At the r2SCAN+rVV10 level, a surface In atom (bonded to 4 O, and to Cl of the adsorbate; 1.1 Å below the adsorbate-free surface's top heavy atom) beside intact adsorbed ZnCl2 on bare amorphous InGaZnO4 (coverage 0.86 per nm²) (remark: one small patch, and a learned potential made the glass) shows a shortest bond length In-O of 1.97 Å, a longest bond length In-O of 2.37 Å and a bond length In-Cl (to the adsorbate) of 2.61 Å.